Ta at the Σ13 symmetric tilt grain boundary of fcc Cu with boundary plane (320) and tilt axis [001] (preferred segregation site, areal solute density 1/0.69 nm⁻²) was studied in r2SCAN, where its shortest Ta-Cu distance from the solute equals 2.68 Å, its Bader charge of the Ta solute equals 1.23 e and its Voronoi volume of the Ta solute equals 14.1 Å³.